* Ge1 Rh1 Sc1 [P-62m], +1.6% strain applied along the [11-20] axis: DFT-HSE06 density of states within about 0.2 eV of the Fermi level 0.257 states/eV per atom, energy relative to the unstrained cell 2.721 meV/atom, uniaxial stress, positive in tension 3.350 GPa